Relaxed structures from a DFT study of these cases:
- H2 adsorbed on hydroxylated monoclinic ZrO2(-111), with 4.5 bridging OH per nm², carrying the product of Ru(chd)(CO)3 → Ru(chd)(CO)2* + CO
- the reaction Ru(chd)(CO)2* + H2 → Ru(chd)(CO)2(H2) (which leaves the surface) on hydroxylated monoclinic ZrO2(-111), with 4.5 bridging OH per nm², carrying the product of Ru(chd)(CO)3 → Ru(chd)(CO)2* + CO
- the reaction Ru(chd)(CO)2* + H2 → RuH(CO)2(chd·H)* on hydroxylated monoclinic ZrO2(-111), with 4.5 bridging OH per nm², carrying the product of Ru(chd)(CO)3 → Ru(chd)(CO)2* + CO
- the reaction Ru(chd)(CO)2* + H2 → Ru(chd)(CO)(H2)* + CO on hydroxylated monoclinic ZrO2(-111), with 4.5 bridging OH per nm², carrying the product of Ru(chd)(CO)3 → Ru(chd)(CO)2* + CO

They can include metastable forms and reference structures, such as a clean host or a free molecule. Learned potentials proposed many of the starting structures, and made any amorphous part.

A slab (C8H22O80RuZr36), relaxed in r2SCAN+rVV10 with the first 45 atoms held:
147
Lattice="11.9703 0 0 -4.9808 11.1149 0 0 0 30" pbc="T T F"
H 0.136 2.003 6.001
H 6.455 5.707 6.001
H 0.808 9.414 6
H 7.439 2.71 6.131
H 1.79 6.416 6.131
H -3.862 10.115 6.135
O -0.314 2.757 6.399
O 6.005 6.461 6.4
O 0.357 10.167 6.4
O 7.946 3.331 6.665
O 2.297 7.037 6.664
O -3.355 10.739 6.665
O 10.665 0.424 7.316
O 5.014 4.129 7.315
O -0.636 7.834 7.316
O 4.15 0.677 7.63
O 8.146 0.699 7.563
Zr 9.684 2.355 7.648
O -1.501 4.382 7.631
O 2.496 4.404 7.561
Zr 4.033 6.059 7.648
O -3.154 8.109 7.562
O 4.819 8.087 7.63
Zr -1.617 9.764 7.648
Zr 3.741 2.632 8.046
Zr -1.91 6.337 8.046
Zr 4.411 10.042 8.046
Zr 6.226 0.108 8.101
Zr 0.575 3.813 8.1
Zr 6.894 7.518 8.101
O 1.75 2.014 8.175
O 8.07 5.719 8.178
O 2.42 9.424 8.178
Zr 0.501 0.4 8.405
Zr 6.821 4.106 8.405
Zr 1.17 7.811 8.405
O 5.89 2.14 8.743
O 0.24 5.845 8.743
O 6.559 9.55 8.743
O -0.659 2.231 9.026
O 5.661 5.936 9.027
O 0.01 9.641 9.027
O 8.57 3.07 9.241
O 2.919 6.775 9.241
O -2.731 10.48 9.24
O 3.799 3.016 9.987
O -1.852 6.721 9.992
O 4.467 10.42 9.988
O 6.685 0.194 10.315
O 1.032 3.904 10.318
O 7.361 7.607 10.322
O 0.243 0.312 10.546
O 6.562 4.02 10.546
O 0.91 7.727 10.545
Zr 5.562 2.032 10.845
Zr 6.232 9.438 10.843
Zr -0.096 5.741 10.858
O 4.244 0.466 11.006
O -1.408 4.168 11.013
O 4.917 7.874 11.007
Zr -0.285 2.342 11.164
Zr 6.04 6.048 11.17
Zr 0.389 9.748 11.163
Zr 8.618 3.553 11.263
Zr 2.969 7.263 11.261
Zr -2.679 10.97 11.259
O 9.74 1.722 11.413
O 4.095 5.433 11.419
O -1.557 9.142 11.426
Zr 8.423 0.157 11.585
Zr 2.775 3.868 11.58
Zr -2.861 7.559 11.599
O 1.776 1.881 11.873
O 8.098 5.578 11.888
O 2.446 9.284 11.883
O 7.299 1.989 12.111
O 1.656 5.701 12.106
O -3.996 9.402 12.121
O 4.539 2.88 12.444
O 5.212 10.29 12.439
O -1.112 6.587 12.462
O -0.231 2.827 13.19
O 6.093 6.547 13.193
O 0.463 10.28 13.182
O 8.987 3.644 13.391
O 3.347 7.372 13.394
O -2.322 11.094 13.4
O 8.1 0.046 13.69
O 2.448 3.755 13.686
O -3.211 7.453 13.708
Zr 1.52 1.792 14.009
Zr 7.844 5.477 14.024
Zr 2.204 9.187 14.027
O 0.93 7.593 14.225
O 0.267 0.181 14.268
Zr 7.768 2.083 14.331
O 6.584 3.882 14.268
Zr 2.101 5.792 14.319
Zr -3.548 9.489 14.292
Zr 4.594 3.265 14.383
Zr -1.051 6.975 14.435
Zr 5.266 10.672 14.377
O -1.479 8.984 14.728
Zr -0.652 10.972 14.747
O 9.839 1.512 14.798
Zr -1.351 3.541 14.784
O 0.192 5.181 14.824
O 4.192 5.229 14.789
Zr 4.966 7.24 14.784
O 5.839 1.494 14.854
O 6.507 8.904 14.869
O 3.318 1.755 15.116
O -2.332 5.443 15.093
O 3.993 9.171 15.123
O 0.396 2.564 15.763
O 6.724 6.288 15.766
O 1.045 9.96 15.752
O 8.651 3.134 16.031
O 2.97 6.834 16.026
O -2.717 10.568 16.074
H 7.254 6.964 16.207
H 0.907 3.2 16.277
H 1.824 0.255 16.384
H 8.201 3.884 16.435
H 2.494 7.559 16.448
H 1.536 10.522 16.361
O -0.766 7.231 16.9
H 2.864 4.385 17.258
C -1.457 8.075 17.332
H 2.844 3.646 17.375
H 6.607 9.497 17.421
Ru -2.527 9.418 17.999
C 7.251 9.478 18.297
H 0.517 0.488 18.418
H 7.455 7.297 18.367
C -1.111 10.433 18.718
C 7.767 8.253 18.773
C -4.18 10.661 18.884
O -0.259 10.967 19.283
C -3.161 8.405 19.767
H -2.635 7.497 20.047
C -3.969 10.708 20.386
H 1.671 0.427 20.631
C -3.382 9.383 20.903
H 7.043 10.917 20.876
H -2.428 9.559 21.406
H 7.925 8.93 21.649

A slab (C8H22O80RuZr36), relaxed in r2SCAN+rVV10 with the first 45 atoms held:
147
Lattice="11.9703 0 0 -4.9808 11.1149 0 0 0 30" pbc="T T F"
H 0.136 2.003 6.001
H 6.455 5.707 6.001
H 0.808 9.414 6
H 7.439 2.71 6.131
H 1.79 6.416 6.131
H -3.862 10.115 6.135
O -0.314 2.757 6.399
O 6.005 6.461 6.4
O 0.357 10.167 6.4
O 7.946 3.331 6.665
O 2.297 7.037 6.664
O -3.355 10.739 6.665
O 10.665 0.424 7.316
O 5.014 4.129 7.315
O -0.636 7.834 7.316
O 4.15 0.677 7.63
O 8.146 0.699 7.563
Zr 9.684 2.355 7.648
O -1.501 4.382 7.631
O 2.496 4.404 7.561
Zr 4.033 6.059 7.648
O -3.154 8.109 7.562
O 4.819 8.087 7.63
Zr -1.617 9.764 7.648
Zr 3.741 2.632 8.046
Zr -1.91 6.337 8.046
Zr 4.411 10.042 8.046
Zr 6.226 0.108 8.101
Zr 0.575 3.813 8.1
Zr 6.894 7.518 8.101
O 1.75 2.014 8.175
O 8.07 5.719 8.178
O 2.42 9.424 8.178
Zr 0.501 0.4 8.405
Zr 6.821 4.106 8.405
Zr 1.17 7.811 8.405
O 5.89 2.14 8.743
O 0.24 5.845 8.743
O 6.559 9.55 8.743
O -0.659 2.231 9.026
O 5.661 5.936 9.027
O 0.01 9.641 9.027
O 8.57 3.07 9.241
O 2.919 6.775 9.241
O -2.731 10.48 9.24
O 3.799 3.016 9.986
O -1.853 6.721 9.991
O 4.467 10.419 9.989
O 6.685 0.194 10.315
O 1.031 3.904 10.317
O 7.361 7.608 10.323
O 0.243 0.312 10.546
O 6.562 4.02 10.546
O 0.91 7.727 10.545
Zr 5.562 2.031 10.845
Zr 6.232 9.438 10.843
Zr -0.096 5.741 10.857
O 4.244 0.466 11.006
O -1.408 4.168 11.013
O 4.917 7.874 11.007
Zr -0.285 2.341 11.164
Zr 6.039 6.048 11.171
Zr 0.389 9.748 11.164
Zr 8.617 3.553 11.263
Zr 2.969 7.263 11.261
Zr -2.678 10.97 11.258
O 9.74 1.722 11.413
O 4.095 5.433 11.419
O -1.557 9.142 11.426
Zr 8.423 0.157 11.585
Zr 2.775 3.869 11.579
Zr -2.861 7.559 11.599
O 1.776 1.881 11.872
O 8.096 5.578 11.889
O 2.447 9.284 11.884
O 7.299 1.989 12.111
O 1.655 5.702 12.105
O -3.995 9.403 12.122
O 4.538 2.88 12.442
O 5.213 10.29 12.44
O -1.113 6.585 12.46
O -0.23 2.827 13.19
O 6.089 6.544 13.196
O 0.462 10.279 13.184
O 8.986 3.642 13.391
O 3.349 7.369 13.393
O -2.318 11.098 13.401
O 8.1 0.045 13.69
O 2.448 3.757 13.684
O -3.212 7.453 13.708
Zr 1.521 1.794 14.008
Zr 7.843 5.477 14.024
Zr 2.205 9.185 14.028
O 0.928 7.593 14.218
O 0.27 0.182 14.266
Zr 7.768 2.082 14.331
O 6.584 3.882 14.268
Zr 2.1 5.794 14.321
Zr -3.548 9.49 14.291
Zr 4.594 3.265 14.381
Zr -1.052 6.974 14.434
Zr 5.268 10.672 14.378
O -1.482 8.983 14.728
Zr -0.651 10.974 14.75
O 9.84 1.511 14.799
Zr -1.352 3.541 14.783
O 0.192 5.18 14.826
O 4.187 5.224 14.803
Zr 4.964 7.238 14.789
O 5.837 1.494 14.851
O 6.512 8.906 14.877
O 3.317 1.762 15.12
O -2.332 5.442 15.09
O 3.995 9.171 15.122
O 0.396 2.561 15.765
O 6.724 6.287 15.768
O 1.045 9.957 15.75
O 8.65 3.133 16.031
O 2.965 6.846 16.02
O -2.707 10.576 16.071
H 7.251 6.962 16.212
H 0.903 3.195 16.284
H 1.841 0.269 16.378
H 8.199 3.883 16.435
H 2.498 7.576 16.441
H 1.533 10.5 16.379
O -0.772 7.218 16.893
C -1.439 8.081 17.327
H 6.667 9.644 17.496
Ru -2.461 9.455 18.003
H 7.451 7.409 18.411
C 7.327 9.595 18.358
H 0.67 0.593 18.479
H 1.641 7.832 18.615
C -0.996 10.43 18.67
C 7.81 8.349 18.814
H 1.679 8.554 18.787
C -4.049 10.755 18.935
O -0.107 10.947 19.193
C -3.088 8.458 19.782
H -2.589 7.531 20.047
C -3.785 10.79 20.428
H 1.906 0.474 20.648
C -3.249 9.437 20.929
H -4.713 11.049 20.951
H -2.282 9.567 21.42
H -3.923 9.007 21.68

A slab (C8H22O80RuZr36), relaxed in r2SCAN+rVV10 with the first 45 atoms held:
147
Lattice="11.9703 0 0 -4.9808 11.1149 0 0 0 30" pbc="T T F"
H 0.136 2.003 6.001
H 6.455 5.707 6.001
H 0.808 9.414 6
H 7.439 2.71 6.131
H 1.79 6.416 6.131
H -3.862 10.115 6.135
O -0.314 2.757 6.399
O 6.005 6.461 6.4
O 0.357 10.167 6.4
O 7.946 3.331 6.665
O 2.297 7.037 6.664
O -3.355 10.739 6.665
O 10.665 0.424 7.316
O 5.014 4.129 7.315
O -0.636 7.834 7.316
O 4.15 0.677 7.63
O 8.146 0.699 7.563
Zr 9.684 2.355 7.648
O -1.501 4.382 7.631
O 2.496 4.404 7.561
Zr 4.033 6.059 7.648
O -3.154 8.109 7.562
O 4.819 8.087 7.63
Zr -1.617 9.764 7.648
Zr 3.741 2.632 8.046
Zr -1.91 6.337 8.046
Zr 4.411 10.042 8.046
Zr 6.226 0.108 8.101
Zr 0.575 3.813 8.1
Zr 6.894 7.518 8.101
O 1.75 2.014 8.175
O 8.07 5.719 8.178
O 2.42 9.424 8.178
Zr 0.501 0.4 8.405
Zr 6.821 4.106 8.405
Zr 1.17 7.811 8.405
O 5.89 2.14 8.743
O 0.24 5.845 8.743
O 6.559 9.55 8.743
O -0.659 2.231 9.026
O 5.661 5.936 9.027
O 0.01 9.641 9.027
O 8.57 3.07 9.241
O 2.919 6.775 9.241
O -2.731 10.48 9.24
O 3.799 3.017 9.987
O -1.852 6.721 9.992
O 4.467 10.42 9.988
O 6.685 0.194 10.314
O 1.032 3.904 10.318
O 7.361 7.607 10.323
O 0.243 0.312 10.546
O 6.562 4.02 10.546
O 0.91 7.727 10.545
Zr 5.562 2.032 10.845
Zr 6.232 9.438 10.843
Zr -0.097 5.741 10.858
O 4.244 0.466 11.005
O -1.408 4.168 11.012
O 4.917 7.874 11.006
Zr -0.285 2.342 11.164
Zr 6.04 6.048 11.17
Zr 0.389 9.748 11.163
Zr 8.617 3.552 11.263
Zr 2.969 7.263 11.261
Zr -2.678 10.97 11.259
O 9.74 1.722 11.413
O 4.095 5.433 11.419
O -1.557 9.142 11.426
Zr 8.423 0.157 11.584
Zr 2.775 3.869 11.58
Zr -2.86 7.559 11.6
O 1.776 1.882 11.872
O 8.098 5.577 11.888
O 2.446 9.284 11.884
O 7.298 1.989 12.11
O 1.655 5.702 12.107
O -3.995 9.402 12.121
O 4.538 2.88 12.443
O 5.212 10.29 12.439
O -1.111 6.587 12.463
O -0.231 2.827 13.19
O 6.093 6.547 13.193
O 0.463 10.28 13.182
O 8.988 3.641 13.391
O 3.347 7.371 13.394
O -2.319 11.096 13.399
O 8.1 0.046 13.69
O 2.448 3.756 13.686
O -3.211 7.453 13.708
Zr 1.52 1.793 14.008
Zr 7.844 5.476 14.023
Zr 2.204 9.186 14.028
O 0.93 7.593 14.227
O 0.268 0.181 14.264
Zr 7.768 2.082 14.331
O 6.584 3.882 14.266
Zr 2.101 5.792 14.321
Zr -3.548 9.49 14.291
Zr 4.594 3.266 14.382
Zr -1.052 6.974 14.437
Zr 5.267 10.672 14.377
O -1.48 8.984 14.728
Zr -0.652 10.974 14.747
O 9.84 1.51 14.805
Zr -1.351 3.54 14.785
O 0.192 5.18 14.828
O 4.192 5.229 14.791
Zr 4.967 7.239 14.784
O 5.838 1.495 14.853
O 6.509 8.905 14.871
O 3.318 1.759 15.116
O -2.332 5.442 15.091
O 3.994 9.171 15.122
O 0.395 2.56 15.764
O 6.725 6.288 15.766
O 1.044 9.96 15.752
O 8.648 3.134 16.031
O 2.97 6.837 16.027
O -2.71 10.578 16.067
H 7.255 6.964 16.207
H 0.905 3.199 16.275
H 1.836 0.269 16.375
H 8.197 3.884 16.435
H 2.495 7.564 16.447
H 1.533 10.519 16.366
O -0.798 7.227 16.904
H 2.791 3.623 17.343
H 2.778 4.368 17.293
C -1.487 8.075 17.334
H 6.6 9.612 17.415
Ru -2.536 9.438 17.996
C 7.242 9.568 18.291
H 0.575 0.568 18.418
H 7.373 7.382 18.355
C -1.099 10.421 18.716
C 7.718 8.326 18.763
C -4.153 10.732 18.881
O -0.235 10.941 19.277
C -3.206 8.442 19.759
H -2.71 7.517 20.039
C -3.937 10.769 20.383
H 1.734 0.463 20.628
C -3.4 9.423 20.899
H -4.886 11.014 20.875
H -2.444 9.564 21.408
H 7.887 8.99 21.639

A slab (C8H22O80RuZr36), relaxed in r2SCAN+rVV10 with the first 45 atoms held:
147
Lattice="11.9703 0 0 -4.9808 11.1149 0 0 0 30" pbc="T T F"
H 0.136 2.003 6.001
H 6.455 5.707 6.001
H 0.808 9.414 6
H 7.439 2.71 6.131
H 1.79 6.416 6.131
H -3.862 10.115 6.135
O -0.314 2.757 6.399
O 6.005 6.461 6.4
O 0.357 10.167 6.4
O 7.946 3.331 6.665
O 2.297 7.037 6.664
O -3.355 10.739 6.665
O 10.665 0.424 7.316
O 5.014 4.129 7.315
O -0.636 7.834 7.316
O 4.15 0.677 7.63
O 8.146 0.699 7.563
Zr 9.684 2.355 7.648
O -1.501 4.382 7.631
O 2.496 4.404 7.561
Zr 4.033 6.059 7.648
O -3.154 8.109 7.562
O 4.819 8.087 7.63
Zr -1.617 9.764 7.648
Zr 3.741 2.632 8.046
Zr -1.91 6.337 8.046
Zr 4.411 10.042 8.046
Zr 6.226 0.108 8.101
Zr 0.575 3.813 8.1
Zr 6.894 7.518 8.101
O 1.75 2.014 8.175
O 8.07 5.719 8.178
O 2.42 9.424 8.178
Zr 0.501 0.4 8.405
Zr 6.821 4.106 8.405
Zr 1.17 7.811 8.405
O 5.89 2.14 8.743
O 0.24 5.845 8.743
O 6.559 9.55 8.743
O -0.659 2.231 9.026
O 5.661 5.936 9.027
O 0.01 9.641 9.027
O 8.57 3.07 9.241
O 2.919 6.775 9.241
O -2.731 10.48 9.24
O 3.799 3.016 9.987
O -1.853 6.721 9.992
O 4.467 10.42 9.988
O 6.685 0.194 10.315
O 1.031 3.904 10.318
O 7.361 7.608 10.323
O 0.243 0.312 10.546
O 6.562 4.02 10.546
O 0.91 7.727 10.545
Zr 5.562 2.031 10.845
Zr 6.232 9.438 10.843
Zr -0.097 5.741 10.858
O 4.244 0.466 11.006
O -1.408 4.168 11.013
O 4.917 7.874 11.008
Zr -0.285 2.342 11.165
Zr 6.04 6.048 11.17
Zr 0.389 9.748 11.163
Zr 8.618 3.553 11.263
Zr 2.969 7.263 11.261
Zr -2.679 10.97 11.259
O 9.74 1.722 11.414
O 4.095 5.432 11.419
O -1.557 9.142 11.427
Zr 8.423 0.157 11.585
Zr 2.775 3.869 11.58
Zr -2.861 7.56 11.6
O 1.775 1.881 11.872
O 8.098 5.578 11.888
O 2.446 9.284 11.884
O 7.299 1.989 12.111
O 1.655 5.702 12.106
O -3.995 9.403 12.121
O 4.538 2.879 12.442
O 5.212 10.29 12.439
O -1.112 6.587 12.462
O -0.231 2.827 13.191
O 6.091 6.542 13.194
O 0.462 10.28 13.182
O 8.987 3.643 13.391
O 3.348 7.369 13.393
O -2.32 11.097 13.401
O 8.099 0.046 13.69
O 2.447 3.756 13.684
O -3.211 7.453 13.709
Zr 1.52 1.793 14.009
Zr 7.843 5.478 14.023
Zr 2.204 9.185 14.028
O 0.93 7.594 14.226
O 0.268 0.182 14.267
Zr 7.769 2.083 14.33
O 6.585 3.881 14.269
Zr 2.101 5.793 14.322
Zr -3.549 9.49 14.293
Zr 4.595 3.263 14.381
Zr -1.052 6.975 14.437
Zr 5.266 10.672 14.377
O -1.48 8.985 14.73
Zr -0.653 10.973 14.746
O 9.839 1.512 14.798
Zr -1.352 3.542 14.784
O 0.192 5.181 14.826
O 4.19 5.222 14.796
Zr 4.964 7.239 14.788
O 5.838 1.493 14.853
O 6.508 8.904 14.87
O 3.317 1.76 15.12
O -2.332 5.443 15.092
O 3.994 9.172 15.123
O 0.395 2.561 15.765
O 6.725 6.289 15.766
O 1.046 9.963 15.753
O 8.652 3.134 16.031
O 2.976 6.84 16.019
O -2.72 10.568 16.075
H 7.254 6.967 16.205
H 0.901 3.191 16.29
H 1.543 10.535 16.348
H 1.82 0.255 16.386
H 8.202 3.884 16.435
H 2.509 7.562 16.455
O -0.775 7.227 16.896
C -1.464 8.073 17.33
H 6.591 9.477 17.422
Ru -2.536 9.414 17.998
H 1.569 8.692 18.242
C 7.24 9.46 18.294
H 0.498 0.471 18.416
H 7.457 7.281 18.364
H 2.131 8.4 18.63
C -1.137 10.441 18.733
C 7.764 8.238 18.769
C -4.196 10.646 18.882
O -0.302 10.985 19.314
C -3.167 8.396 19.765
H -2.634 7.492 20.045
C -3.989 10.693 20.385
H 1.646 0.416 20.631
C -3.397 9.371 20.902
H 7.021 10.898 20.873
H -2.446 9.552 21.409
H 7.909 8.913 21.645

A slab (C8H20O80RuZr36), relaxed in r2SCAN+rVV10 with the first 45 atoms held:
145
Lattice="11.9703 0 0 -4.9808 11.1149 0 0 0 30" pbc="T T F"
H 0.136 2.003 6.001
H 6.455 5.707 6.001
H 0.808 9.414 6
H 7.439 2.71 6.131
H 1.79 6.416 6.131
H -3.862 10.115 6.135
O -0.314 2.757 6.399
O 6.005 6.461 6.4
O 0.357 10.167 6.4
O 7.946 3.331 6.665
O 2.297 7.037 6.664
O -3.355 10.739 6.665
O 10.665 0.424 7.316
O 5.014 4.129 7.315
O -0.636 7.834 7.316
O 4.15 0.677 7.63
O 8.146 0.699 7.563
Zr 9.684 2.355 7.648
O -1.501 4.382 7.631
O 2.496 4.404 7.561
Zr 4.033 6.059 7.648
O -3.154 8.109 7.562
O 4.819 8.087 7.63
Zr -1.617 9.764 7.648
Zr 3.741 2.632 8.046
Zr -1.91 6.337 8.046
Zr 4.411 10.042 8.046
Zr 6.226 0.108 8.101
Zr 0.575 3.813 8.1
Zr 6.894 7.518 8.101
O 1.75 2.014 8.175
O 8.07 5.719 8.178
O 2.42 9.424 8.178
Zr 0.501 0.4 8.405
Zr 6.821 4.106 8.405
Zr 1.17 7.811 8.405
O 5.89 2.14 8.743
O 0.24 5.845 8.743
O 6.559 9.55 8.743
O -0.659 2.231 9.026
O 5.661 5.936 9.027
O 0.01 9.641 9.027
O 8.57 3.07 9.241
O 2.919 6.775 9.241
O -2.731 10.48 9.24
O 3.799 3.016 9.986
O -1.853 6.721 9.992
O 4.467 10.419 9.988
O 6.685 0.194 10.315
O 1.031 3.904 10.318
O 7.361 7.608 10.323
O 0.243 0.312 10.546
O 6.562 4.02 10.546
O 0.91 7.727 10.545
Zr 5.562 2.031 10.845
Zr 6.232 9.438 10.843
Zr -0.097 5.741 10.858
O 4.244 0.466 11.006
O -1.408 4.168 11.013
O 4.917 7.874 11.007
Zr -0.285 2.342 11.164
Zr 6.04 6.048 11.171
Zr 0.389 9.748 11.163
Zr 8.617 3.553 11.263
Zr 2.969 7.263 11.261
Zr -2.678 10.97 11.259
O 9.74 1.722 11.413
O 4.094 5.433 11.419
O -1.557 9.142 11.426
Zr 8.423 0.157 11.585
Zr 2.775 3.869 11.579
Zr -2.861 7.56 11.6
O 1.775 1.881 11.872
O 8.097 5.578 11.888
O 2.447 9.284 11.884
O 7.298 1.989 12.11
O 1.655 5.702 12.106
O -3.995 9.403 12.123
O 4.538 2.88 12.442
O 5.213 10.291 12.439
O -1.112 6.587 12.462
O -0.231 2.826 13.191
O 6.089 6.543 13.195
O 0.463 10.277 13.182
O 8.986 3.641 13.39
O 3.348 7.37 13.394
O -2.319 11.097 13.401
O 8.1 0.046 13.69
O 2.447 3.757 13.684
O -3.212 7.453 13.709
Zr 1.52 1.794 14.009
Zr 7.843 5.477 14.023
Zr 2.204 9.186 14.028
O 0.929 7.593 14.226
O 0.27 0.181 14.272
Zr 7.768 2.082 14.33
O 6.584 3.881 14.268
Zr 2.101 5.793 14.322
Zr -3.546 9.491 14.295
Zr 4.595 3.265 14.381
Zr -1.052 6.974 14.436
Zr 5.268 10.672 14.377
O -1.479 8.983 14.727
Zr -0.652 10.974 14.749
O 9.839 1.511 14.798
Zr -1.353 3.541 14.784
O 0.192 5.181 14.827
O 4.188 5.224 14.801
Zr 4.965 7.239 14.788
O 5.837 1.493 14.852
O 6.509 8.904 14.869
O 3.316 1.763 15.119
O -2.333 5.44 15.088
O 3.995 9.172 15.122
O 0.396 2.562 15.766
O 6.726 6.289 15.765
O 1.045 9.96 15.753
O 8.651 3.133 16.031
O 2.971 6.843 16.021
O -2.696 10.58 16.071
H 7.257 6.966 16.203
H 0.901 3.196 16.286
H 1.857 0.274 16.381
H 8.201 3.883 16.435
H 2.498 7.57 16.443
H 1.536 10.521 16.362
O -0.805 7.217 16.904
C -1.502 8.058 17.332
H 6.587 9.631 17.387
Ru -2.557 9.416 17.993
H 7.319 7.38 18.308
C 7.219 9.569 18.269
H 0.579 0.563 18.425
C 7.675 8.314 18.728
C -1.127 10.384 18.744
C -4.167 10.717 18.88
O -0.274 10.895 19.328
C -3.257 8.404 19.735
H -2.776 7.47 20.007
C -3.963 10.733 20.383
H 1.722 0.41 20.642
C -3.455 9.371 20.887
H -4.91 10.991 20.871
H -2.506 9.489 21.415
H 7.812 8.937 21.608

A slab (C8H20O80RuZr36), relaxed in r2SCAN+rVV10 with the first 45 atoms held:
145
Lattice="11.9703 0 0 -4.9808 11.1149 0 0 0 30" pbc="T T F"
H 0.136 2.003 6.001
H 6.455 5.707 6.001
H 0.808 9.414 6
H 7.439 2.71 6.131
H 1.79 6.416 6.131
H -3.862 10.115 6.135
O -0.314 2.757 6.399
O 6.005 6.461 6.4
O 0.357 10.167 6.4
O 7.946 3.331 6.665
O 2.297 7.037 6.664
O -3.355 10.739 6.665
O 10.665 0.424 7.316
O 5.014 4.129 7.315
O -0.636 7.834 7.316
O 4.15 0.677 7.63
O 8.146 0.699 7.563
Zr 9.684 2.355 7.648
O -1.501 4.382 7.631
O 2.496 4.404 7.561
Zr 4.033 6.059 7.648
O -3.154 8.109 7.562
O 4.819 8.087 7.63
Zr -1.617 9.764 7.648
Zr 3.741 2.632 8.046
Zr -1.91 6.337 8.046
Zr 4.411 10.042 8.046
Zr 6.226 0.108 8.101
Zr 0.575 3.813 8.1
Zr 6.894 7.518 8.101
O 1.75 2.014 8.175
O 8.07 5.719 8.178
O 2.42 9.424 8.178
Zr 0.501 0.4 8.405
Zr 6.821 4.106 8.405
Zr 1.17 7.811 8.405
O 5.89 2.14 8.743
O 0.24 5.845 8.743
O 6.559 9.55 8.743
O -0.659 2.231 9.026
O 5.661 5.936 9.027
O 0.01 9.641 9.027
O 8.57 3.07 9.241
O 2.919 6.775 9.241
O -2.731 10.48 9.24
O 3.799 3.016 9.987
O -1.853 6.721 9.992
O 4.467 10.419 9.989
O 6.685 0.194 10.315
O 1.031 3.904 10.318
O 7.361 7.608 10.323
O 0.243 0.311 10.546
O 6.562 4.02 10.547
O 0.91 7.727 10.545
Zr 5.562 2.032 10.845
Zr 6.232 9.438 10.843
Zr -0.096 5.741 10.858
O 4.244 0.465 11.006
O -1.408 4.168 11.013
O 4.917 7.874 11.008
Zr -0.285 2.342 11.164
Zr 6.04 6.048 11.171
Zr 0.389 9.748 11.164
Zr 8.618 3.553 11.262
Zr 2.969 7.263 11.261
Zr -2.678 10.97 11.259
O 9.74 1.722 11.413
O 4.094 5.432 11.418
O -1.558 9.142 11.426
Zr 8.423 0.157 11.585
Zr 2.775 3.869 11.579
Zr -2.861 7.56 11.6
O 1.775 1.881 11.872
O 8.097 5.578 11.888
O 2.447 9.284 11.884
O 7.298 1.989 12.111
O 1.655 5.702 12.106
O -3.995 9.403 12.123
O 4.539 2.88 12.442
O 5.213 10.291 12.44
O -1.112 6.586 12.462
O -0.231 2.825 13.191
O 6.089 6.541 13.195
O 0.462 10.277 13.183
O 8.986 3.642 13.391
O 3.348 7.37 13.393
O -2.32 11.097 13.402
O 8.099 0.045 13.69
O 2.447 3.756 13.684
O -3.213 7.453 13.708
Zr 1.52 1.794 14.008
Zr 7.842 5.477 14.023
Zr 2.204 9.185 14.027
O 0.929 7.592 14.225
O 0.27 0.18 14.272
Zr 7.769 2.082 14.33
O 6.584 3.881 14.271
Zr 2.1 5.793 14.321
Zr -3.547 9.49 14.293
Zr 4.594 3.264 14.381
Zr -1.052 6.974 14.435
Zr 5.267 10.671 14.377
O -1.48 8.982 14.726
Zr -0.652 10.974 14.749
O 9.839 1.511 14.797
Zr -1.353 3.541 14.784
O 0.192 5.179 14.826
O 4.187 5.223 14.8
Zr 4.964 7.239 14.789
O 5.837 1.492 14.852
O 6.509 8.904 14.87
O 3.316 1.762 15.12
O -2.333 5.442 15.091
O 3.994 9.172 15.123
O 0.395 2.563 15.766
O 6.724 6.288 15.767
O 1.045 9.959 15.753
O 8.654 3.133 16.031
O 2.972 6.843 16.021
O -2.7 10.574 16.072
H 7.254 6.965 16.207
H 0.901 3.196 16.286
H 1.852 0.267 16.382
H 8.204 3.884 16.434
H 2.501 7.572 16.442
H 1.536 10.518 16.364
O -0.779 7.223 16.899
C -1.468 8.068 17.331
H 6.608 9.545 17.415
Ru -2.528 9.421 17.996
C 7.25 9.516 18.291
H 0.551 0.521 18.41
H 7.418 7.333 18.362
C -1.098 10.411 18.721
C 7.746 8.283 18.768
C -4.163 10.691 18.877
O -0.239 10.931 19.287
C -3.181 8.418 19.763
H -2.671 7.502 20.044
C -3.949 10.736 20.379
H 1.708 0.443 20.621
C -3.387 9.401 20.898
H -4.902 10.965 20.87
H -2.432 9.56 21.404
H 7.909 8.96 21.642
